First-principles data

Crystal; Space group; Theory; Remark; Calculated least direct gap [eV]
RbBiTi2O6; R3m; HSE06; -; 4.09
Fe7O10; Cm; r2SCAN+U; -; 0.74
ErZnF5; Immm; HSE06; 4f levels left out; 7.04
CaNi(SeO3)2; C2/c; r2SCAN+U; -; 3.85
Sb2TeSe2; P2_1/m; r2SCAN+rVV10; -; 0.65
Si4As2S11; Amm2; HSE06; -; 3.48
Si4BC4S; P3m1; HSE06; -; 3.58
HgCl; Fdd2; HSE06; -; 3.66